Calculated properties

With r²SCAN, we obtain for a-Cu$_{0.58}$Si$_{0.28}$P$_{0.14}$ (remark: a learned potential made the glass; this method failed its lab check) a κ$_{tot}$ at 100 K of 1.49 W m-1 K-1, a κ$_{tot}$ at 150 K of 2.14 W m-1 K-1, a κ$_{tot}$ at 200 K of 2.75 W m-1 K-1, a κ$_{tot}$ at 250 K of 3.33 W m-1 K-1, a κ$_{tot}$ at 400 K of 5.00 W m-1 K-1 and a κ$_{tot}$ at 500 K of 6.10 W m-1 K-1.
Calculations on a-Ge$_{0.26}$Se$_{0.61}$S$_{0.13}$ with r2SCAN with HSE06's shift (remark: a learned potential made the glass; this method failed a lab check: Tauc gap, between like materials) yield a calculated Tauc bandgap E$_{g}$ of 1.882 eV.
With r²SCAN, we obtain for Ta substituting for Zr ($\mathrm{Ta_{Zr}}$) in a-O$_{0.6364}$Zr$_{0.1818}$Al$_{0.1818}$ (mean over sites, Fermi level at the valence band's top, against bcc Ta and ω-Zr) (remark: the same calculation in HSE06 failed its lab check; a learned potential made the glass) a ΔE$_{f}$ (charge state +1) of -0.44 eV, a ΔE$_{f}$ (charge state 0) of 3.10 eV and a ΔE$_{f}$ (charge state -1) of 7.08 eV.
Calculations on a-Al$_{0.75}$Ba$_{0.2}$Si$_{0.05}$O$_{1.425}$ with r²SCAN (remark: a learned potential made the glass) yield a dielectric constant κ (static) of 9.347.